Simulation summary

[a photovoltaic cell's simulation (drift-diffusion, with HSE06's gap and AMSET on r2SCAN's bands)] triclinic Te2Br2Cl2 (space group No. 1): power conversion efficiency under 520 nm laser illumination = 43.5 %, fill factor (FF) under a 520 nm laser = 85 %, J_sc/P_in (520 nm laser) = 396 mA/W, PV cell open circuit voltage under laser light (λ = 520 nm) = 1.29 V
[r²SCAN] Ru3Si (space group P4/mmm), (110) surface: specific surface energy = 2.49 J m⁻²
[r²SCAN] hexagonal Co3Pd (space group No. 194): maximum local magnetic moment = 2.05 μB, magnetisation μ_0M = 1.46 T, absolute value of the spin polarization at E_F = 38 %, min(E_non-FM) − E_FM = 95 meV per magnetic atom
[r²SCAN] (010)-oriented monoclinic Ti2Ta2NbC5 surface (space group No. 12): workfunction = 3.57 eV
[r²SCAN] (311)-oriented D03 Fe3Ga surface: specific surface energy = 1.92 J m⁻²
[r²SCAN] Mn2ZnN (space group Cmcm), (011) surface: workfunction = 3.89 eV
[r2SCAN+U] monoclinic BaV10O17 (space group No. 15): compression modulus = 176 GPa
[HSE06 under pressure (with r2SCAN+rVV10's cells and pressures)] hexagonal CsDyO2 (space group No. 194) (remark: 4f levels left out): dE_g/d ln V of the lowest direct gap (HSE06) = -1.47 eV
[r²SCAN] Au3AsSe4 (space group Pmn21), (021) surface (remark: perhaps lowered by a distortion): specific surface energy = 0.09 J m⁻²
[r²SCAN] monoclinic Ra3SrN2F2 (space group No. 8): atomic volume = 23.6 Å^3/atom
[r2SCAN+rVV10] orthorhombic AgSbTe (space group No. 62): ΔH_f = -0.01 eV/atom
[r²SCAN] orthorhombic La2Ru (space group No. 62): modulus of elasticity in shear = 18 GPa, Young's modulus = 46.9 GPa
[r2SCAN+rVV10] nickelskutterudite (NiAs3): compression modulus = 108 GPa
[r²SCAN] cubic Ti2Ni (space group No. 227): compression modulus = 151 GPa
[the RPA on formation and cohesion (on r2SCAN's orbitals)] β-Be3N2: random-phase-approximation (RPA) formation energy = -1.19 eV/atom, RPA cohesive energy = 5.02 eV/atom; vs measured: formation enthalpy = -136.5 kcal/mol (β, hexagonal, 298 K)
[r²SCAN] orthorhombic Cr2IrAl2B2 (space group No. 65) (remark: the magnetic order is undecided): magnetic moment per atom = 0.12 μB per atom